Q: What does RPBE//rev-vdW-DF2 give for the reaction AlH3(N(CH3)3)* → AlH2(N(CH3)3)* + H* on Ru(0001) precovered with 1.3 hfac per nm² (1.59 nm² cell, hfac: hexafluoroacetylacetonate) (remark: it may split as it lands)?
A: The activation barrier relative to the adsorbed reactant is 0.11 eV.

Task: estimate the r²SCAN result for a complex of a substitutional Cd impurity at the Ga site and a substitutional Sn impurity at the Ga site (CdGa–SnGa) in GaN (most stable configuration of each charge state) (remark: not checked against measurements).
Answer: relaxation volume in charge state 0 15.1 Å^3, rate of change of formation energy with (001) in-plane biaxial tensile strain at charge 0 -292 meV/%, strain derivative of the defect formation energy for uniaxial stress along [100] (tensile strain positive), charge state 0, minimum over defect orientations -101 meV/% and rate of change of the formation energy with uniaxial-stress tensile strain along [100], q = 0, highest value over orientations -97 meV/%